Mo(CO)6 on fully dehydroxylated α-quartz SiO2(0001), closed by siloxane bridges, not dissociated, surface concentration 0.70E14 cm-2
functional: ωB97M-V//r2SCAN+rVV10
remark: not checked against measurements
adsorption energy E$_{ads}$ (negative = exothermic): -0.40 eV

clean p(2×2) Si(100) with tilted (buckled) surface dimers and adsorbed COS, molecular adsorption, coverage 0.85 nm⁻²
functional: rev-vdW-DF2//r2SCAN+rVV10
remark: the same calculation in r2SCAN+rVV10 missed its lab check; partly dissociated, with a bond stretched by over 18%
adsorption energy E$_{ads}$ (negative = exothermic): -1.70 eV

SiCl4 adsorbed on hydroxylated α-Al2O3(0001), with 15.3 bridging OH per nm², coverage 0.73 per nm², intact
functional: RPA@PBEsol//r2SCAN+rVV10
remark: not checked against measurements
adsorption energy E$_{ads}$ (negative = exothermic): -0.30 eV